Calculated properties

perovskite-type Mn4C, +1.2% [001] uniaxial strain by r2SCAN -> density of states within about 0.2 eV of the Fermi level 0.804 states/eV per atom, spin polarisation near the Fermi level -25.29 %, largest spin moment on one atom 3.936 μB
Ga2S2Te [R-3m, No. 166], (0001) in-plane biaxial strain of -3%, no out-of-plane cell relaxation by rev-vdW-DF2 -> density of states within about 0.2 eV of the Fermi level 0.264 states/eV per atom, energy relative to the unstrained cell 22.17 meV/atom, mean in-plane stress, positive in tension -5.416 GPa
Pd3Rh2 [R-3m, No. 166], +0.8% [1-100] uniaxial strain by r2SCAN -> density of states within about 0.2 eV of the Fermi level 1.667 states/eV per atom, energy relative to the unstrained cell 0.561 meV/atom, uniaxial stress, positive in tension 1.734 GPa
Pt8Cu [I4/mmm], on the lattice of Rh8Cu by r2SCAN -> density of states within about 0.2 eV of the Fermi level 0.969 states/eV per atom, shear modulus (Hill average) 122.8 GPa, Young's modulus (Hill average) 335.8 GPa, elastic constant C11 611.0 GPa, elastic constant C12 289.0 GPa, elastic constant C13 368.2 GPa
HfCuIn [P-62m], +0.5% biaxial strain in the (0001) plane by PBEsol -> density of states within about 0.2 eV of the Fermi level 0.379 states/eV per atom, energy relative to the unstrained cell 0.462 meV/atom, mean in-plane stress, positive in tension 0.718 GPa
InCu2Y2 [P4/mbm, No. 127], +0.8% [110] uniaxial strain by PBEsol -> density of states within about 0.2 eV of the Fermi level 0.776 states/eV per atom, energy relative to the unstrained cell 0.349 meV/atom, uniaxial stress, positive in tension 0.643 GPa
Nb2Se3 [P21/m], +1.5% shear strain between [001] and [010] by HISS -> density of states within about 0.2 eV of the Fermi level 0.236 states/eV per atom, energy relative to the unstrained cell 0.790 meV/atom, shear stress 0.821 GPa
Zr5Te4 [I4/m, No. 87], biaxially strained by +1.6% in the (001) plane by rSCAN -> density of states within about 0.2 eV of the Fermi level 0.630 states/eV per atom
Sn2NiSrGe [I4mm, No. 107] by HSE06 -> density of states within about 0.2 eV of the Fermi level 0.251 states/eV per atom, shear modulus (Hill average) 38.69 GPa, Young's modulus (Hill average) 97.97 GPa, elastic constant C11 120.1 GPa, elastic constant C12 39.49 GPa, elastic constant C13 47.51 GPa
Sn2AlCo2 [P-3m1, No. 164] by PBEsol -> density of states within about 0.2 eV of the Fermi level 0.347 states/eV per atom
L12 Ru3Nb [Pm-3m, No. 221], -2.4% [110] uniaxial strain by vdW-DF -> density of states within about 0.2 eV of the Fermi level 1.135 states/eV per atom, mean Fermi velocity 4.724 10⁵ m/s
WTe3 [Cmcm, No. 63], fixed NbTe3 cell by LDA -> density of states within about 0.2 eV of the Fermi level 0.479 states/eV per atom
Al4CuNi2 [R-3m, No. 166] by PBEsol -> density of states within about 0.2 eV of the Fermi level 0.469 states/eV per atom
Sc5RuPd4 [P4/mmm] by HSE06 -> density of states within about 0.2 eV of the Fermi level 0.412 states/eV per atom
ZnTiLa2Sb2O2 [P-4m2, No. 115] by PBEsol -> density of states within about 0.2 eV of the Fermi level 0.610 states/eV per atom, shear modulus (Hill average) 37.55 GPa, Young's modulus (Hill average) 96.47 GPa, elastic constant C11 142.2 GPa, elastic constant C12 51.88 GPa, elastic constant C13 54.07 GPa
AgY4Mg3 [P4/mmm, No. 123] by rSCAN -> density of states within about 0.2 eV of the Fermi level 0.990 states/eV per atom
Rh2FeGe [Fm-3m, No. 225] by r2SCAN -> density of states within about 0.2 eV of the Fermi level 1.100 states/eV per atom, mean Fermi velocity 2.152 10⁵ m/s, spin polarisation near the Fermi level -56.44 %, largest spin moment on one atom 3.239 μB
Al2MgCo4Mn [Pmmm, No. 47] by mBEEF -> density of states within about 0.2 eV of the Fermi level 0.677 states/eV per atom, spin polarisation near the Fermi level 3.95 %, largest spin moment on one atom 3.241 μB
MoZrSe4 [Cm, No. 8], fixed TiMoSe4 cell by HSE06+D3(BJ) -> density of states within about 0.2 eV of the Fermi level 0.203 states/eV per atom
SnCuAg2 [P3m1, No. 156] by LDA+SOC -> density of states within about 0.2 eV of the Fermi level 0.352 states/eV per atom
Co2YB2 [I4/mmm, No. 139], fixed YCo2P2 cell by PBEsol -> density of states within about 0.2 eV of the Fermi level 0.676 states/eV per atom
Mn2Zr7 [C2/m, No. 12], fixed Ti7Mn2 cell by r2SCAN -> density of states within about 0.2 eV of the Fermi level 0.773 states/eV per atom
HBr [Fm-3m], at 1.5 GPa by LDA -> density of states within about 0.2 eV of the Fermi level 0.407 states/eV per atom, mean Fermi velocity 3.974 10⁵ m/s
C2Si3 [Imma], at 4.5 GPa by OFR2 (remark: doubtful) -> density of states within about 0.2 eV of the Fermi level 0.178 states/eV per atom
2H-NbSe2, +1% [11-20] uniaxial strain by HISS -> density of states within about 0.2 eV of the Fermi level 0.756 states/eV per atom
TaSc2C2 [C2/c, No. 15], biaxially strained by -2% in the (001) plane by HISS+SOC -> density of states within about 0.2 eV of the Fermi level 0.233 states/eV per atom, energy relative to the unstrained cell 13.92 meV/atom, mean in-plane stress, positive in tension -8.053 GPa
SnInAs [I4mm, No. 107] by HSE06 -> density of states within about 0.2 eV of the Fermi level 0.400 states/eV per atom, mean Fermi velocity 11.55 10⁵ m/s
Cu3SbS4 [P-43m, No. 215], (110) in-plane biaxial strain of -3%, no out-of-plane cell relaxation by WC -> density of states within about 0.2 eV of the Fermi level 0.262 states/eV per atom
Nb3CrAl2B2 [P3m1] by MS-B86bl -> density of states within about 0.2 eV of the Fermi level 0.462 states/eV per atom
ordered CoGa0.8Al0.2 [P4/mmm, No. 123], -1.5% [110] uniaxial strain by MS-B86bl (remark: doubtful: the average over energy may be far from the value at the Fermi level itself, and can even change the other way) -> density of states within about 0.2 eV of the Fermi level 0.553 states/eV per atom
FeV3Nb2 [R-3m, No. 166] by r2SCAN -> density of states within about 0.2 eV of the Fermi level 0.832 states/eV per atom
NiCo5Mo2 [Amm2, No. 38] by HSE03 -> density of states within about 0.2 eV of the Fermi level 0.537 states/eV per atom, spin polarisation near the Fermi level 57.44 %, largest spin moment on one atom 1.474 μB